Simulation summary

crystal & system & method & remark & shortest bond length Rh-Rh [Å] & longest bond length Rh-Rh [Å] & bond length Rh-Sn (to the adsorbate) [Å] \\
\hline
uncovered (111) face of rhodium & surface Rh atom (bonded to 9 Rh, and to Sn of the adsorbate; level with the adsorbate-free surface's top heavy atom; one of 2 alike) beside intact adsorbed Sn(NMe2)4, coverage = 1.01/nm2 & r²SCAN+rVV10 & partly dissociated, with a bond stretched by over 18%; at best metastable, as a reacted form is lower & 2.65 & 2.73 & 2.71 \\